Calculated properties

silanol-terminated SiO₂ (α-cristobalite, (101) face) with 4.9 single ≡Si–OH sites per nm², Sb atom (in BrHOSb; bonded to O and Br, and to O of the surface) of the adsorbed product of the step O-SbBr2* + H2O → O-SbBr(OH)* + HBr (earlier: SbBr3 binds at O-H and loses Br as HBr), 0.61 nm⁻² coverage | r2SCAN+rVV10 (remark: the product may have lower forms) | bond distance R(Sb–O) 1.94 Å | bond distance R(Sb–Br) 2.55 Å | Sb–O bond length to the surface 1.93 Å | height above the topmost non-hydrogen atom of the adsorbate-free surface 1.5 Å